compound  space group  functional  5d-projected electron count per Ce site in the occupied bands  DOS-weighted average of E − E_VBM over occupied Ce 5d states [eV]  4f-projected electron count per Ce site in the occupied bands  DOS-weighted average of E − E_VBM over occupied Ce 4f states [eV]  3d-projected electron count per Sc site in the occupied bands  DOS-weighted average of E − E_VBM over occupied Sc 3d states [eV]
tetragonal CeScO2Se  P4mm  r2SCAN  1.3  -4.80  1.2  -0.46  1.2  -5.03